DFT results

At the r2SCAN on HSE06 geometries level, S on O's site next to S on O's site in monoclinic HfO2 (space group P21/c) (charge +1, spin 1/2, on the O site with 3 Hf at a mean 2.08 Å and the O site with 3 Hf at a mean 2.08 Å, about C1 symmetry, nucleus: O with 3 Hf at 2.08 to 2.12 Å, 2.6 Å from the atom with the most spin) (remark: this charge is never the stable one; in a test radical the isotropic part was over 25% off the all-electron value) shows an a$_{iso}$(¹⁷O) of -17.0 MHz and a ¹⁷O anisotropic hfi parameter (A∥ − a)/2 of -7.12 MHz.